Q: What does SevenNet-0 (machine-learned potential) give for tetragonal La2Ni4GeSb3 (P-4m2)?
A: The E_f is -0.7 eV atom⁻¹.

Q: What does HSE06 give for cubic Ca2ZnSn (Fm-3m)?
A: The E_f is -0.5 eV atom⁻¹.